First-principles data

compound & symmetry & method & result \\
\hline
ZrV(PO4)3 & R3c & hybrid DFT (HSE06) & calculated smallest direct band-gap energy Eg,dir 2.61 eV; calculated SOC-corrected band gap 2.60 eV \\
MoMnP & P21/m & DFT (r2SCAN) & average partial charge on molybdenum by Bader partitioning 0.72 e; average partial charge on manganese by Bader partitioning 0.47 e; average partial charge on phosphorus by Bader partitioning -1.19 e \\
Ra₂OI₂ & Ibam & r2SCAN+rVV10 & E_above_hull 0.0 meV atom⁻¹; E_coh 4.22 eV atom⁻¹; ρ 6.29 g/cm³; formation energy per atom including spin-orbit coupling -2.385 eV atom⁻¹ \\
MgIn & Pmma & DFT (r2SCAN) & closest Mg–In contact distance 3.10 Å \\
intermetallic Ca₃AgIn₂ & Cmmm & DFT (r2SCAN) & V/N 27.2 A^3/atom \\
Tl₃Ce₂USe₆ (thallium cerium uranium selenide) & C2/m & r2SCAN+rVV10 & Ce-projected spin moment magnitude from a calculation with spin-orbit coupling 1.04 μB; U-projected spin moment magnitude from a calculation with spin-orbit coupling 2.45 μB \\
intermetallic Cu₂Al & P-3m1 & DFT (r2SCAN) & Re(ε) at 633 nm -0.09; absorptive part ε2 of the complex permittivity for 633 nm light 9.0 \\
C₁₄H₁₈N₄O₃ & P-1 & r2SCAN+rVV10 & closest H–N contact distance 1.01 Å; closest C–H contact distance 1.08 Å; closest C–N contact distance 1.34 Å; closest C–O contact distance 1.36 Å; nearest-neighbour C–C distance 1.38 Å \\
intermetallic Ba₂GaAl₇ & P-4m2 & DFT (r2SCAN) & ε2^inter(0.5 eV) 27; ε2^inter(0.75 eV) 27; ε2^inter(1 eV) 22; ε2^inter(1.25 eV) 22; ε2^inter(1.5 eV) 23; ε2^inter(2 eV) 32 \\
MgRhOsO₆ (magnesium rhodium osmium oxide) & P4₂nm & DFT (r2SCAN) & total magnetic moment per atom 0.00 Bohr magnetons per atom \\
ZrH₂Po & R3m & r2SCAN shifted to the HSE06 gap with spin–orbit coupling & calculated excess of the optical onset over the energy gap 0.47 eV; direct-transition absorption onset at α = 10 × 10⁴ cm⁻¹ 0.91 eV; direct-transition absorption coefficient α(589 nm) 36 per μm; ideal solar cell efficiency for a 0.5 μm thick absorber with direct absorption only 2.1 % \\
Li₃NiCoMnO₆ & C2 & hybrid DFT (HSE06) & maximum absolute site-projected moment within Mn spheres 2.68 μB; maximum absolute site-projected moment within Ni spheres 1.68 μB \\
intermetallic Ba₃Ir₂Sn₄ & C2/m & DFT (r2SCAN) & average partial charge on barium by Bader partitioning 1.21 e; average partial charge on iridium by Bader partitioning -1.21 e; average partial charge on tin by Bader partitioning -0.30 e \\
YInTe₂ (yttrium indium telluride) & R3m & hybrid DFT (HSE06) & calculated Eg 0.32 eV \\
Cs₂SrU₂S₇ (cesium strontium uranium sulfide) & I4/mmm & r2SCAN+rVV10 & U-projected spin moment magnitude from a calculation with spin-orbit coupling 1.05 μB \\
CsMoO(P₂O₇) & P2₁/c & hybrid DFT (HSE06) & calculated Eg 3.24 eV \\
intermetallic La₂PtGa₅ & Cmcm & DFT (r2SCAN) & density of states at the Fermi level with spin-orbit coupling 0.31 per eV per atom \\
Sn₄TeSe₃ & Pm & r2SCAN+rVV10 & Re(ε) at 633 nm 11; absorptive part ε2 of the complex permittivity for 633 nm light 48 \\
intermetallic La₃CuAg₂In₃ & P-62m & DFT (r2SCAN) & perceptual lightness L* 80; CIELAB a* -1; b* 6; CIELAB chroma 6 \\
Ti₄SnC₂P & P-6m2 & DFT (r2SCAN) & Re(ε) at 633 nm 2.2; absorptive part ε2 of the complex permittivity for 633 nm light 19 \\
Zr₂TiAuN (zirconium titanium gold nitride) & P4/mmm & DFT (r2SCAN) & principal component of the electric field gradient at the zirconium site -11.2 ×10²¹ V/m²; asymmetry parameter of the electric field gradient at Zr 0.05; unsigned quadrupole coupling constant (QCC) of Zr 47.6 MHz; highest ν_NQR(Zr) 14.3 MHz; principal component of the electric field gradient at the titanium site -8.74 ×10²¹ V/m²; asymmetry parameter of the electric field gradient at Ti 0.01 \\
Ni₂RhGe (nickel rhodium germanide) & P4/mmm & DFT (r2SCAN) & saturation magnetization 0.23 T; spin polarization at EF -27 % \\
BaAg₂CrS₄ (barium silver chromium sulfide) & I222 & DFT (r2SCAN) & principal component of the electric field gradient at the chromium site 2.19 ×10²¹ V/m²; asymmetry parameter of the electric field gradient at Cr 0.31; unsigned quadrupole coupling constant (QCC) of Cr 7.93 MHz; highest ν_NQR(Cr) 4.03 MHz; principal component of the electric field gradient at the sulfur site -6.06 ×10²¹ V/m²; asymmetry parameter of the electric field gradient at S 0.28 \\
SrBi₅O₉ (strontium bismuth oxide) & P1 & r2SCAN+rVV10 & ωp 1.48 eV; vF,rms 5.54 ×10⁵ m/s; ρλ 124 ×10⁻¹⁶ Ω m²; lowest Drude plasma frequency 0.06 eV; highest plasma frequency ωp in any direction 2.52 eV; resistivity × MFP along the best axis 42.5 ×10⁻¹⁶ Ω m² \\
AgPO₃ (silver(I) metaphosphate) & P2₁/c & DFT (r2SCAN) & 46 component of the elastic stiffness tensor in Voigt notation 3.4 GPa \\
V2CrRu & P4/mmm & DFT (r2SCAN) & average imaginary part of the interband relative permittivity (800–2500 nm) 33 \\
NaLa2PaO6 & R3 & DFT (r2SCAN) & mh* (ab plane) 6.8 m0; c-axis hole mass mh,c 9.0 m0 \\
SrFe2AsN & Cmcm & DFT (r2SCAN) & 44 component of the elastic stiffness tensor in Voigt notation 71.0 GPa; 55 component of the elastic stiffness tensor in Voigt notation 85.4 GPa; 66 component of the elastic stiffness tensor in Voigt notation 64.4 GPa \\
PtZn2In & P63/mmc & DFT (r2SCAN) & unsigned quadrupole coupling constant (QCC) of In 591 MHz; highest ν_NQR(In) 98.4 MHz \\
LaInBr₄ (lanthanum indium bromide) & R-3m & hybrid DFT (HSE06) & calculated smallest direct band-gap energy Eg,dir 3.63 eV; calculated SOC-corrected band gap 3.52 eV \\
AlB2-type CrB2 & P6/mmm & DFT (r2SCAN) & reflectivity at 450 nm 49 %; reflectivity at 550 nm 52 %; reflectivity at 633 nm 55 %; reflectivity at 650 nm 55 % \\
Sc6As3SeS2 & C2/m & DFT (r2SCAN) & unscreened Drude plasma frequency ħω_p 4.46 eV; lowest principal unscreened plasma frequency 4.18 eV; lowest plasmon energy ħω_pl 1.44 eV; photon-energy span of the clear window above the plasmon 0.00 eV; solar absorptivity of the opaque material 56 %; T_lum (film thickness 10 nm) 53 % \\